Calculated properties

1. ZB InP, point defect Li$_{\mathrm{i}}$, charge state +1: r2SCAN + T-matrix (remark: not checked against measurements; the defect's scattering is probably a little low; a charged defect's resonance can depend on the cell's size) lowest resonant phonon-scattering frequency (sharp or broad, from the scattering phase shifts) 2.9 THz
2. 3C-SiC, point defect Cu$_{\mathrm{Si}}$, q = -1, spin state 2S = 2: r2SCAN + T-matrix (remark: not checked against measurements; the defect's scattering is probably a little low; a charged defect's resonance can depend on the cell's size; leaves out scattering by the defect's spin or reorientation; rough, as its electronic state depends on the k-points; sensitive to a small gap between the defect's levels) lowest resonant phonon-scattering frequency (sharp or broad, from the scattering phase shifts) 3.4 THz
3. β-Ga2O3 (C2/m), V on Ga's site, octahedral Ga site, charge +2: PBEsol (partly with r2SCAN force constants) + T-matrix (remark: not checked against measurements; the defect's scattering is probably a little low; a charged defect's resonance can depend on the cell's size; the change in the bonds probably reaches beyond the atoms calculated) lowest resonant phonon-scattering frequency (sharp or broad, from the scattering phase shifts) 3.0 THz
4. diamond cubic Si, point defect Na$_{\mathrm{i}}$, charge state +1: HSE06 (partly with r2SCAN force constants) + T-matrix (remark: not checked against measurements) lowest resonant phonon-scattering frequency (sharp or broad, from the scattering phase shifts) 7.2 THz
5. zinc-blende GeSi, point defect Mg$_{\mathrm{Si}}$, chemically ordered model, uncharged defect, 2 unpaired e⁻: HSE06 (partly with r2SCAN force constants) + T-matrix (remark: not checked against measurements; leaves out scattering by the defect's spin or reorientation; the change in the bonds probably reaches beyond the atoms calculated; rough, as its electronic state depends on the k-points; the real, disordered material conducts heat much less well) lowest resonant phonon-scattering frequency (sharp or broad, from the scattering phase shifts) 2.0 THz
6. β-Si3N4 (P63/m), Au on Si's site, charge -3, Au relaxed off the site: r2SCAN + T-matrix (remark: not checked against measurements; the defect's scattering is probably a little low; a charged defect's resonance can depend on the cell's size; this method makes the pure crystal's conductivity far too high) lowest resonant phonon-scattering frequency (sharp or broad, from the scattering phase shifts) 1.9 THz
7. cubic BAs (F-43m), P on B's site, neutral: r2SCAN + T-matrix (remark: not checked against measurements; rough, as its electronic state depends on the k-points) lowest resonant phonon-scattering frequency (sharp or broad, from the scattering phase shifts) 2.2 THz
8. rock-salt MgO, point defect Na$_{\mathrm{Mg}}$, charge state -1: r2SCAN + T-matrix (remark: not checked against measurements; the defect's scattering is probably a little low; a charged defect's resonance can depend on the cell's size) lowest resonant phonon-scattering frequency (sharp or broad, from the scattering phase shifts) 9.1 THz
9. wurtzite AlN, point defect Fe$_{\mathrm{Al}}$, q = +1, spin state 2S = 4: HSE06 (partly with r2SCAN force constants) + T-matrix (remark: not checked against measurements; the defect's scattering is probably a little low; a charged defect's resonance can depend on the cell's size; leaves out scattering by the defect's spin or reorientation) lowest resonant phonon-scattering frequency (sharp or broad, from the scattering phase shifts) 6.3 THz
10. ZnInGaO4 (R3m), Sr on Zn's site, ordered model, neutral: PBEsol (partly with r2SCAN force constants) + T-matrix (remark: not checked against measurements; the real, disordered material conducts heat much less well) lowest resonant phonon-scattering frequency (sharp or broad, from the scattering phase shifts) 2.1 THz
11. cubic In$_{2}$O$_{3}$, point defect Si$_{\mathrm{i}}$, charge state +4: HSE06 (partly with r2SCAN force constants) + T-matrix (remark: not checked against measurements; the defect's scattering is probably a little low; a charged defect's resonance can depend on the cell's size) lowest resonant phonon-scattering frequency (sharp or broad, from the scattering phase shifts) 2.1 THz
12. wurtzite GaN (P63mc), La on Ga's site, charge +1, 1 unpaired electron: r2SCAN + T-matrix (remark: not checked against measurements; the defect's scattering is probably a little low; a charged defect's resonance can depend on the cell's size; leaves out scattering by the defect's spin or reorientation; rough, as its electronic state depends on the k-points; sensitive to a small gap between the defect's levels) lowest resonant phonon-scattering frequency (sharp or broad, from the scattering phase shifts) 1.6 THz